{"compound": "F at the [1-100](11-21) STGB in hcp Ru (tilt axis [1-100], boundary plane (11-21))", "system": "substitutional at a Ru site 2.0 Å from the GB plane, one solute per 0.84 nm²", "method": "r²SCAN", "remark": "this method missed its lab check", "segregation energy from a substitutional site in bulk Ru (negative if bound) [eV]": -0.68}